clean Si(111)-2×2 with adatoms, reaction SiH3CH3(g) → SiH3* + CH3* (dissociative adsorption; SiH3 goes to the Si rest atom and CH3 to the Si adatom) at an adatom and the nearest rest atom (bare Si and bare Si), periodic cell with a 1.54 nm² cross section | transition-state theory on r²SCAN+rVV10 (remark: this method missed its lab check on barriers) | log10 of the rate of crossing the barrier in s⁻¹ (from the gas at 1 Torr, per free site, 400 °C): -5.1 | log10 of the rate of crossing the barrier in s⁻¹ (from the gas at 1 Torr, per free site, 600 °C): -3.5 | log10 of the rate of crossing the barrier in s⁻¹ (from the gas at 1 Torr, per free site, 800 °C): -2.5 | log10 of the rate of crossing the barrier in s⁻¹ (from the gas at 1 Torr, per free site, 1000 °C): -1.8 | log10 of the rate constant of crossing the barrier in s⁻¹ (from the adsorbed state, 400 °C): 1.9 | log10 of the rate constant of crossing the barrier in s⁻¹ (from the adsorbed state, 600 °C): 3.8
α-cristobalite SiO2(101) with 4.9 single silanols per nm², etch step (*O)3Si(OCH3) + H2O(g) → (*O)3Si(OH) + CH3OH(g) (H2O replacing OCH3), 1.63 nm² cell | transition-state theory on RPBE//r²SCAN+rVV10 (remark: r2SCAN+rVV10 missed its lab check on barriers) | log10 of the rate of crossing the barrier in s⁻¹ (from the gas at 1 Torr, per free site, 25 °C): -22.6 | log10 of the rate of crossing the barrier in s⁻¹ (from the gas at 1 Torr, per free site, 250 °C): -12.3 | log10 of the rate of crossing the barrier in s⁻¹ (from the gas at 1 Torr, per free site, 600 °C): -6.7 | log10 of the rate constant of crossing the barrier in s⁻¹ (from the adsorbed state, 25 °C): -16.6 | log10 of the rate constant of crossing the barrier in s⁻¹ (from the adsorbed state, 250 °C): -4.3 | log10 of the rate constant of crossing the barrier in s⁻¹ (from the adsorbed state, 600 °C): 2.3